First-principles data

(110)-oriented Sc5SnBi4 surface (I4/m), 19.8 Å film by HSE06 (remark: doubtful: it includes the strain energy of another functional's geometry) → γ_surf 0.8 J/m^2
(001)-oriented ThPo2Br2 surface (C2/m), 6.7 Å film by PBEsol → γ_surf 0.1 J/m^2